crystal, symmetry, system, functional, result
Ga6PAs5, R3, "neutral P-on-As antisite (site 1 of 3), 24-atom cell", GW (G₀W₀@r2SCAN), computed largest gap near EF 1.641 eV; computed E_LUMO − E_HOMO 1.641 eV
Al3 As6 B2 In1, "P1, triclinic", "Ga_{Al} (site 2 of 3), 1/6 substitution", DFT (r2SCAN), computed E_LUMO − E_HOMO 0.123 eV
Al1 Ba1 Mg1 Pt2 (100), "I-4m2, tetragonal", 8.6 Å thick film, DFT-PBEsol, computed electronic band gap 0.00 eV
Cd1 Ce2 Pd2, "P4/mbm, tetragonal", -, PBEsol+SOC, computed electronic band gap 0.00 eV